DFT results

optB88-vdW//PBE0-D3(BJ) run on gas-phase reaction AlH2(N(CH3)2) → AlH3 + CH3NCH2 (remark: the same calculation in ωB97M-V missed its lab check on main-group barriers; the saddle lies below the separated products) finished: activation enthalpy at 298 K (one step) = 140.3 kJ/mol
HSE run on N vacancy close to the Si3N4/GaN interface for the two polar orientations of GaN, 1.5 Å inside the a-Si3N4 layer, measured from interface 1 with the Ga-face (0001) of GaN, site bonded to 1 Ga atoms and 2 Si atoms (remark: one site in one model; the defect moves or rebonds away from this site) finished: net spin moment (charge state +1) = 0.00 μB, shortest distance across the vacancy, Si-Si (charge state +1) = 2.46 Å
r²SCAN ΔSCF on r²SCAN+rVV10 geometries run on F-terminated m-HfO2(-111) (18.3 F nm⁻²), surface Hf atom (bonded to 4 F and 4 O; 2.2 Å below the adsorbate-free surface's top heavy atom; one of 2 alike) beside intact adsorbed pyridine, adsorbed at a surface density of 0.76 × 10¹⁴ per cm² (remark: its lab check passed, but had no case like this; the surface is metastable, as it has a lower form; its calibration, in a metal, may not carry over; a bond of the surface opens; less sure for a transition metal in a compound) finished: core-level Hf 4f7/2 binding energy (from the vacuum level of the adsorbate-free surface, calibrated to one measured line) = 24.72 eV
r²SCAN ΔSCF on HSE06 geometries run on a-Al2O3 on a-InGaZn4O7, O atom (bonded to 2 Al at 1.81 to 1.92 Å and 2 Zn at 1.99 to 2.08 Å; 3.0 Å from the defect's centre; 0.2 Å into the amorphous Al2O3 from the interface) at C on O's site with added H (charge -1; 1.6 Å into the amorphous InGaZn4O7 from the interface) in a stack (remark: atoms' shifts narrowly missed their lab check; one small model of the interface; a lower structure may be missing) finished: core-level O 1s binding-energy shift (relative to the same atom without the defect) = -0.28 eV
rev-vdW-DF2//r²SCAN+rVV10 run on otherwise H-terminated Si(001)-(2×1), reaction SiH2* → Si* + H2(g) (elimination from an adsorbed fragment; the group's H leaves with one of its own H atoms) bridging neighbouring atoms of two dimers in one row (Si and Si), cell cross-section 2.36 nm² parallel to the surface (remark: not checked against measurements) finished: reaction energy (to the separated products) = 1.15 eV, reaction energy (to the adsorbed products, before desorption) = 1.12 eV, desorption energy of the gaseous product = 0.02 eV
GGA-PBEsol run on SiC [No. 216], (111)[1-10] shear loading, all other σij = 0 (remark: the same calculation in r2SCAN missed its lab check) finished: ideal shear strength (first peak of the true stress) = 29.3 GPa
HSE run on HfSiO4 [I41/amd], vacancy of O, net spin 0 μB at charge 0 and 1 μB at charge -1 (remark: one charge is never the lowest (negative U); such values missed their lab check) finished: relaxation energy (charge 0, from the geometry of charge -1) = 1.64 eV, Huang Rhys factor (charge 0, from the geometry of charge -1) = 66, effective phonon energy (charge 0, along the 0/-1 configuration coordinate) = 21 meV, relaxation energy (charge -1, from the geometry of charge 0) = 0.91 eV, Huang Rhys factor (charge -1, from the geometry of charge 0) = 37, effective phonon energy (charge -1, along the 0/-1 configuration coordinate) = 18 meV
r²SCAN+rVV10 run on P21/c ZrO2 co-doped with 6.25% Y and 6.25% Ga on the cation sublattice, charge-compensated by vacancies on 3.12% of O sites, fully relaxed Zr28Y2Ga2O62 supercell, one special quasi-random structure (remark: not checked against measurements) finished: energy relative to the polar Pca21 phase = -18.3 meV per formula unit
PBE0-D4//rev-vdW-DF2 run on transfer of ZnCl2 from the crystal to the gas phase, framework structure, space group I-42d, 2 formula units per primitive cell (remark: the same calculation in rev-vdW-DF2 missed its lab check on differences between like compounds) finished: static sublimation energy (no vibrations) = 147.0 kJ/mol, sublimation enthalpy at 298 K = 143.5 kJ/mol, D4 dispersion part of the static sublimation energy = 49.6 kJ/mol
HSE06-D3(BJ)//r²SCAN+rVV10 run on NiO (100) surface, no adsorbates, reaction Ni* + Al(CH3)3(g) → [1 Al in Ni's place, with 1 CH3 adsorbed]* + Ni(CH3)2(g) at a top Ni atom (originally bonded to 5 O), simulation cell with a 1.38 nm² cross-section parallel to the surface (remark: not checked against measurements; another spin state is close in energy) finished: reaction energy of the conversion = -0.24 eV
B2GP-PLYP-D3(BJ)//ωB97X-D3(BJ) run on gas-phase dissociative electron attachment e⁻ + Mo(NtBu)Cl → MoCl⁻ + NtBu (remark: not checked against measurements; a ground state's spin is unsure) finished: thermochemical threshold energy at 0 K = 3.87 eV
HSE run on wurtzite AlN [P63mc], Zn migration by the interstitial mechanism, path: the lowest for long-range travel within one plane, charge +2 (remark: not checked against measurements) finished: migration barrier = 0.88 eV
GGA-PBEsol run on antipolar orthorhombic (Pbca) Hf0.5Zr0.5O2 with Al on 3.12% of the cation sites and Ta on 3.12% of the cation sites, stress-free, one quasi-random Hf15Zr15AlTaO64 cell (remark: not checked against measurements) finished: calculated band gap (counting any defect levels) = 3.6 eV
ωB97X-D3(BJ) run on transition state of the gas-phase ligand exchange Pt(acac)2 + SiH2Cl2 → Pt(acac)Cl + SiH2ClOC(CH3)(CHC(CH3)(O)), singlet path, step 2 of 2; acac: acetylacetonate finished: Si-O distance (bond that the reaction forms) = 1.75 Å, Si-O Mayer bond order (bond that the reaction forms) = 0.85
r²SCAN-D4/SMD//B3LYP-D4 run on reaction of water with Ge(GeH3)2(OH)-H (a cluster model for germanium) that breaks the Ge-H bond in aqueous solution, direct mechanism in pure water, no adduct, 3 extra explicit H2O (remark: this method missed its lab check) finished: Gibbs energy of the reactant complex relative to the separated reactants (25 °C) = 9.5 kJ/mol, Gibbs energy of the transition state relative to the separated reactants (Ge-O forms, Ge-H breaks and 3 H transfers, 25 °C) = 134.7 kJ/mol, Gibbs energy of the product complex relative to the separated reactants (25 °C) = -7.1 kJ/mol
transition-state theory on r²SCAN+rVV10 (no better than guessing on published processes) run on bare Ru(0001) versus methylated amorphous SiO2 (a model of SiOCH), with 2.8 Si-CH3 and 1.4 OH per nm², initial uptake of RuO4 with no inhibitor, under 10 Pa of precursor (remark: this method missed its lab check on sticking probabilities; first steps on ideal surfaces, not a film's selectivity; one patch of a glass that a learned potential made; the slab may have a lower form; this approach missed its lab check on selectivity; uptake on Ru(0001) may be too high; uptake on SiOCH may be too low) finished: log10 of the uptake rate on Ru(0001) over that on SiOCH (150 °C) = 13.2, log10 of the uptake rate on Ru(0001) over that on SiOCH (250 °C) = 11.5, log10 of the uptake rate on Ru(0001) over that on SiOCH (350 °C) = 10.2
B2GP-PLYP-D3(BJ)//ωB97X-D3(BJ) run on gas-phase dissociative ionization e⁻ + MeCN → CH2CN + H⁺ + 2 e⁻, parent molecule: acetonitrile (remark: this method's mean absolute error is over its lab check's limit) finished: thermochemical threshold energy at 0 K = 17.62 eV
RPBE//r²SCAN+rVV10 run on Ge(100)-(2×1), with one Cl on each dimer atom, etch step (*Ge)GeCl3 + *Ge-Cl → *Ge-*Ge + GeCl4(g), where the two that stay were already bonded before the step (GeCl4 leaving, with a neighbour's Cl; once the site has reacted with 2 Cl2), 1.28 nm² cell (remark: r2SCAN+rVV10 missed its lab check on barriers; includes a rearrangement after desorption; includes the strain of a crowded layer) finished: overall barrier (largest rise from any state to a later one, desorption included) = 0.00 eV
GGA-PBEsol run on Pd_4 cluster on the clean TiN(100) surface, unreacted with the surface (remark: the same calculation in r2SCAN+rVV10 missed its lab check) finished: energy of the heaped or upright form less the flat-lying form = -0.47 eV
rev-vdW-DF2//r²SCAN+rVV10 run on α-phase Al2O3(0001) surface after hydroxylation, with an areal density of bridging OH of 15.3 nm⁻², reaction O-H* + MgCp2 → O-Mg(C5H5)* + CpH (first ligand exchange), cell cross-section 1.37 nm² parallel to the surface (remark: r2SCAN+rVV10 missed its lab check on barriers; a higher saddle may lie on the way) finished: activation barrier (from the adsorbed state) = 0.85 eV, transition-state energy (relative to the separated reactants) = -0.23 eV, reverse barrier (from an intermediate) = 0.97 eV, overall barrier (largest rise from any state to a later one, desorption included) = 0.85 eV
B3LYP-D4/C-PCM run on third intermediate in the aqueous cleavage of the Si-N bond of Si(NH2)2F-NHSiH3 (a cluster model of silicon nitride) by NH2O⁻, 3 further explicit waters, etchant at 1 mol/L, associative path; at this point: adduct finished: Si-N distance (bond to the leaving group) = 1.812 Å
transition-state theory on optB88-vdW//r²SCAN+rVV10 run on clean (110) facet of Mo, reaction C5H14NSi* + H2 → SiMe3(NMe2) + H* at a full inhibitor layer of (dimethylamino)trimethylsilane (bound by SiMe3(NMe2) → SiC5H14N* + ½ H2; 2.0 per nm²), 1.54 nm² supercell, gas pressure 10 Pa (remark: r2SCAN+rVV10 missed its lab check on layers' densities and losses; the loss may only thin the layer) finished: log10 of the net rate per site in s⁻¹, ignoring competing reactions (150 °C) = -0.5, log10 of the net rate per site in s⁻¹, ignoring competing reactions (250 °C) = 1.2, log10 of the net rate per site in s⁻¹, ignoring competing reactions (350 °C) = 1.4, log10 of the net rate per site in s⁻¹, ignoring competing reactions (450 °C) = 1.6
r²SCAN+rVV10 run on InMe2(OiPr) adsorbed on bare Cu(111), undissociated, 0.67 molecules/nm² (remark: at best metastable, as a reacted form is lower in r2SCAN+rVV10) finished: shortest bond from adsorbate In to surface Cu = 2.66 Å, shortest bond from adsorbate O to surface Cu = 2.05 Å, largest change in In-O bond length on adsorption = 0.334 Å, largest change in In-C bond length on adsorption = 0.036 Å, largest change in C-O bond length on adsorption = 0.030 Å
HSE run on interstitial H in amorphous In-Ga-Zn oxide (In:Ga:Zn = 3:1:2), 168-atom sample no. 6, Fermi level at the conduction band minimum, against ½H2 (remark: a learned potential made the glass; not checked against measurements; includes a lasting rearrangement of the glass) finished: formation energy at the most stable site (charge -1, as a hydroxyl beside two trapped electrons) = 0.91 eV